First-principles data

| Formula | Case | Method | Remark | Lower bound on log10 of the TiN(100):SiO2 uptake-rate ratio at 150 °C | log10 of the TiN(100)/SiO2 uptake rate ratio, upper limit, at 150 °C |
|---|---|---|---|---|---|
| bare TiN(100) versus amorphous SiO2 with 4.1 OH per nm² | initial uptake of (2,4-dimethylpentadienyl)(ethylcyclopentadienyl)ruthenium after the inhibitor acetylacetone (enol) (100 Pa; a full layer wherever it stays), precursor at 10 Pa | transition-state theory on r2SCAN+rVV10 (no better than guessing on published processes) | this method missed its lab check on sticking probabilities; first steps on ideal surfaces, not a film's selectivity; one patch of a glass that a learned potential made; the limits are for a further step that takes 1 s or no time; the slab has a lower form; this approach missed its lab check on selectivity; uptake on SiO2 is rough; uptake on TiN(100) is rough | -62.0 | -54.2 |